Computed values

Formula & System & Functional & Remark & Electron affinity χ [eV] \\
\hline
GeI$_2$ & atomically thin sheet & PW91 & - & 3.9 \\
Hf2TeSeS2 & sheet, +0.5% biaxial strain in its plane & HSE06@PBE & - & 4.5 \\
WSSe & sheet & DFT (r2SCAN) & doubtful & 3.5 \\
Bi$_3$SbTe$_6$ & atomically thin sheet, uniaxial ε = +1.2% along the shortest lattice translation & HSE06@PBE & - & 4.3 \\
GeSSe & sheet & DFT-PBE & doubtful & 5.9 \\
BiSbSe$_2$Te & atomically thin sheet, uniaxial ε = +1% along the shortest lattice translation & DFT-PBEsol & - & 4.8 \\
Ge$_2$SSe & atomically thin sheet, biaxial strain ε$_∥$ = +2% & WC & - & 3.6 \\
HgSbSeS2 & sheet, +0.8% biaxial strain in its plane & HSE06@PBE & - & 4.5 \\
Pb$_2$SSe & atomically thin sheet, biaxial strain ε$_∥$ = +0.5% & DFT (r2SCAN) & doubtful & 2.7 \\
CoCl$_2$ & atomically thin sheet, uniaxially strained in-plane by +2%, normal to a shortest lattice vector, remaining dimensions unchanged & HSEsol & - & 4.2 \\
GeSb$_2$Te$_4$ & atomically thin sheet, uniaxial ε = +2% along the shortest lattice translation & HSE06@PBE & - & 4.1 \\
HfSSe & atomically thin sheet & hybrid DFT (HSE06) & doubtful & 4.7 \\
MoSe2 & sheet, +2% uniaxial strain in its plane, at right angles to a shortest lattice vector & optB86b-vdW & - & 4.1 \\
GeBi$_2$Te$_4$ & atomically thin sheet & DFT-PBE & doubtful & 4.3 \\
CoBrCl & atomically thin sheet & DFT-PBE & - & 5.8 \\
PbO & atomically thin sheet, uniaxially strained in-plane by +6%, normal to a shortest lattice vector, remaining dimensions unchanged & DFT-PBEsol & - & 2.3 \\